tetragonal Sr3NbHf2O9 (P4/mmm, #123) by PBE -> mean atomic volume 14 Å³ per atom